sapphire (Al₂O₃), (Hf_Al + Hf_Al) complex, charge 0, spin 1, about Ci symmetry, nucleus: Al with 6 O at 1.84 to 1.99 Å, 3.27 Å from the atom with the most spin, mean of 2 alike by PBEsol on HSE06 geometries (remark: the ground state is unsure; the isotropic part lacks core polarization) => isotropic component of the aluminum-27 hyperfine interaction 16.1 MHz, ²⁷Al anisotropic hyperfine constant b (A∥ = a + 2b) 0.51 MHz
w-AlN, (Mg_Al + C_N) complex, charge -1, spin 1/2, about C3v symmetry, nucleus: Al with 3 N at 1.89 to 1.92 Å and 1 C at 1.91 Å, 1.91 Å from the atom with the most spin, mean of 3 alike by PBEsol on HSE06 geometries (remark: the isotropic part lacks core polarization) => isotropic component of the aluminum-27 hyperfine interaction -24.2 MHz, ²⁷Al anisotropic hyperfine constant b (A∥ = a + 2b) 1.68 MHz
rutile SnO₂, (Sb_Sn + Al_Sn) complex, charge +1, spin 1/2, about C1 symmetry, nucleus: Al with 6 O at 1.85 to 2.12 Å, part of the defect, 2.12 Å from the atom with the most spin by DD-PBE0 on HSE06 geometries (remark: the isotropic part lacks core polarization) => isotropic component of the aluminum-27 hyperfine interaction -11.9 MHz, ²⁷Al anisotropic hyperfine constant b (A∥ = a + 2b) 0.92 MHz
α-quartz SiO2 (P3221), Al on Si's site next to interstitial Li, charge +1, spin 1/2, about C1 symmetry, nucleus: Al with 4 O at 1.67 to 1.82 Å and 1 Li at 2.58 Å, part of the defect, 1.82 Å from the atom with the most spin by PBEsol on HSE06 geometries (remark: HSE06, which gave the structure, may spread the hole too far; the isotropic part lacks core polarization) => isotropic component of the aluminum-27 hyperfine interaction -16.6 MHz, ²⁷Al anisotropic hyperfine constant b (A∥ = a + 2b) 0.69 MHz
alpha-quartz GeO₂ (P3₁21, #152), (Al_Ge + Al_Ge) complex, charge -1, spin 1/2, about C1 symmetry, nucleus: Al with 4 O at 1.72 to 1.83 Å, part of the defect, 1.83 Å from the atom with the most spin, mean of 2 alike by HSE06 (remark: the isotropic part lacks core polarization) => isotropic component of the aluminum-27 hyperfine interaction -24.9 MHz, ²⁷Al anisotropic hyperfine constant b (A∥ = a + 2b) 1.24 MHz
monoclinic Ga₂O₃, (Zn_Ga + Al_Ga) complex, charge +1, spin 1, on the Ga site with 4 O at a mean 1.84 Å and the Ga site with 6 O at a mean 2.00 Å, about C1 symmetry, nucleus: Al with 6 O at 1.87 to 1.99 Å, part of the defect, 1.97 Å from the atom with the most spin by HSE06 (remark: the isotropic part lacks core polarization) => isotropic component of the aluminum-27 hyperfine interaction -8.18 MHz, ²⁷Al anisotropic hyperfine constant b (A∥ = a + 2b) 0.50 MHz